## bare Si(111), with adatoms and rest atoms (2×2), surface Si atom (bonded to H and 3 Si; 1.1 Å below the adsorbate-free surface's top heavy atom) beside reacted H2S (split into SH (on Si) and H (on Si)), coverage 0.65 per nm²
HSE06 ΔSCF on r2SCAN+rVV10 geometries results
remark: its lab check passed, but had no case like this; the real surface's full reconstruction is left out; other products may be lower
Si 2p3/2 core-level binding energy (CLBE, from the surface's pre-adsorption vacuum level, aligned to one measured peak): 104.32 eV
XPS chemical shift of Si 2p3/2 from the substrate component: 0.22 eV

## bare Si0.5Ge0.5(100), with buckled dimers (p(2×2)), surface Si atom (bonded to 3 Ge, and to Br of the adsorbate; 0.5 Å below the adsorbate-free surface's top heavy atom) beside reacted HBr (split into Br (on Si) and H (on Ge)), coverage 0.82 per nm²
HSE06 ΔSCF on r2SCAN+rVV10 geometries results
remark: its lab check passed, but had no case like this; one random arrangement of the alloy; other products may be lower
Si 2p3/2 core-level binding energy (CLBE, from the surface's pre-adsorption vacuum level, aligned to one measured peak): 104.94 eV
XPS chemical shift of Si 2p3/2 from the substrate component: 0.72 eV